Simulation summary

Au_W substitutional defect in amorphous WSi<sub>2</sub>, site-averaged by r2SCAN (remark: a learned potential made the glass) => net Bader charge of Au -0.97 e, volume assigned to gold by Bader partitioning of the charge density 19.9 Å3, local moment on the Au atom 0 Bohr magnetons, shortest interatomic distance from Au 2.48 Å